GeSi₇ in Pm, No. 6, boron atom occupying a silicon lattice site (site 1 of 7), 1 out of 28 by AM05 -> calculated E_LUMO − E_HOMO 0.000 eV
hexagonal Na3P in P63/mmc, Sn substituting for P, 1 in 6 by PBE+D3 -> calculated E_LUMO − E_HOMO 0.000 eV
HgCdSeTe in P3m1, No. 156, chlorine atom occupying a selenium lattice site, x_Cl = 11.1% by GGA-PBEsol -> calculated E_LUMO − E_HOMO 0.000 eV
Bi₃SbSe₃Te₃ in P1, No. 1, lead atom occupying a bismuth lattice site (site 1 of 3), 1 out of 9 by PBE+D3(BJ) -> calculated E_LUMO − E_HOMO 0.000 eV
SrLiN in P4₂/mmc, No. 131, neutral native nitrogen interstitial, 24-atom supercell by PBE+D3 -> calculated E_LUMO − E_HOMO 0.000 eV
Ga4SbAs3 in P-43m by PBEsol+D3(BJ) -> calculated E_LUMO − E_HOMO 0.000 eV
AlGaInAs₃ in P3m1, No. 156, silicon atom occupying a gallium lattice site, 1 out of 4 by PBE0 -> calculated E_LUMO − E_HOMO 0.000 eV
In4Ga3AlN8 in P3m1, Zn substituting for In (site 2 of 4), 1 in 12 by GGA-PBEsol -> calculated E_LUMO − E_HOMO 0.000 eV
SnSi₂CGe₂ in P3m1, No. 156 by GGA-PBEsol -> calculated E_LUMO − E_HOMO 0.000 eV
BAlSbAs in P1, No. 1, neutral missing aluminum atom (site 3 of 4), 48-atom supercell by PW91 -> calculated E_LUMO − E_HOMO 0.000 eV
In2Ga2AlSb5 in C2, Si substituting for Ga (site 2 of 2), 1 in 6 by r2SCAN meta-GGA -> calculated E_LUMO − E_HOMO 0.000 eV
beta-Sn₃N₄, carbon atom occupying a nitrogen lattice site (site 1 of 2), x_C = 12.5% by GGA-PBE -> calculated E_LUMO − E_HOMO 0.000 eV
GeSi₁₁ in P3m1, No. 156, neutral native germanium interstitial, 48-atom supercell by GFN1-xTB (tight binding) -> calculated E_LUMO − E_HOMO 0.000 eV
beta-InSe in P63/mmc, under +1.5% of biaxial strain in the (0001) plane by PBE+D3(BJ) -> calculated E_LUMO − E_HOMO 0.095 eV
Al₄B₂As₃Sb₃ in P3m1, No. 156, neutral missing arsenic atom (next to 1 Al and 3 B), 36-atom supercell by GGA-PBE (remark: doubtful: the moment doesn't fit the electron count, so bands are partly filled on this k-mesh) -> calculated E_LUMO − E_HOMO 0.000 eV
GeSb2Se2Te2 in R3m, Cl substituting for Se (6-fold site), 1 in 8 by r2SCAN meta-GGA -> calculated E_LUMO − E_HOMO 0.000 eV